{"compound": "germanium monosulfide (GeS)", "space_group": "#216", "method": "r2SCAN+rVV10", "remark": "doubtful: it includes the strain energy of another functional's geometry", "relative total energy (Cmcm phase taken as zero) [meV per atom]": 389.4}
{"compound": "zinc-blende tin monosulfide", "method": "LDA", "relative total energy (Cmcm phase taken as zero) [meV per atom]": 402.1}